DFT results

CH4N2Se (P21212), at 2 GPa
functional: HSE06+D3
theoretical direct band gap: 3.947 eV
hole conductivity effective mass (directional harmonic mean): 0.961 m_0

stannite CZSiS (I-42m), biaxially strained by +1.6% in the (110) plane
functional: r2SCAN
theoretical direct band gap: 1.551 eV
observed: unstrained Cu2ZnSiS4 (wurtz-stannite, Pmn21): smallest direct gap 3.39 eV (single crystal, E perpendicular to c, extrapolated to 0 K, piezoreflectance)

LiRhSe2 (P-3m1), pressurized to 4 GPa
functional: LDA
theoretical direct band gap: 0.460 eV

Ga3Al3Sb2PAs3 (Cm)
functional: HSE06
theoretical direct band gap: 1.795 eV
hole conductivity effective mass (directional harmonic mean): 0.193 m_0